DFT results

[HSE06 on r2SCAN geometries] low-density amorphous InGaZnO4 (5.53 g/cm³), O atom (bonded to 4 In; 3.35 Å from the defect) at an O vacancy holding one H (charge -1; as H on metal; the missing O was bonded to 2 In and 1 Zn; nearest metals In at 2.0 Å, In at 2.1 Å, Zn at 2.7 Å, Zn at 3.5 Å and In at 3.6 Å) (remark: such values missed their lab check; a learned potential made the glass; it may ionize in a larger cell; metals trap two of the electrons, and in HSE06 such forms are almost never as stable as charge +1): ¹⁷O quadrupolar coupling constant C_Q = 2.68 MHz